DFT results

Calculations on the 12 O atoms (those within 4 Å of the defect) at an O vacancy (charge 0; the missing O was bonded to 2 In, 1 Ga and 1 Zn; nearest metals Zn at 1.5 Å, In at 1.9 Å, Ga at 2.1 Å, In at 3.0 Å and Ga at 3.6 Å) in amorphous InGaZnO4 (cooled at 3 K/ps) with DFT (r2SCAN) (remark: not checked against measurements; a learned potential made the glass; includes a lasting rearrangement of the glass) yield a mean initial-state O 1s binding-energy shift (relative to the same atoms without the defect) of 0.03 eV.